Compound; Symmetry; Case; Theory; Remark; Result
4H-SiC; P63mc; complex formed by substitutional vanadium on the Si site and substitutional Sc on the Si site, 4H polytype, charge +1, spin 1/2, on the quasi-cubic site of Si and the quasi-cubic site of Si, about C1 symmetry, nucleus: V with 4 C at 1.83 to 1.93 Å, part of the defect, 5.13 Å from the atom with the most spin; r2SCAN on HSE06 geometries; not checked against measurements; ⁵¹V quadrupolar coupling constant 3.71 MHz
monoclinic HfO2; -; substitutional vanadium on the Hf site, charge -2, spin 3/2, about C1 symmetry, nucleus: V with 6 O at 2.04 to 2.29 Å, part of the defect and with the most spin; r2SCAN on HSE06 geometries; not checked against measurements; ⁵¹V quadrupolar coupling constant 0.68 MHz
Si2N2O; Cmc21; vanadium (V, which isn't a vacancy) on Si's site, charge 0, spin 1/2, about C1 symmetry, nucleus: V with 1 O at 1.75 Å and 3 N at 1.84 to 1.85 Å, part of the defect and with the most spin; PBEsol on HSE06 geometries; not checked against measurements; ⁵¹V quadrupolar coupling constant -5.68 MHz
rutile SnO2; P42/mnm; substitutional vanadium on the Sn site, charge 0, spin 1/2, about D2h symmetry, nucleus: V with 6 O at 1.95 to 1.97 Å, part of the defect and with the most spin; HSE06; not checked against measurements; "⁵¹V quadrupolar coupling constant -9.15 MHz; η 0.23"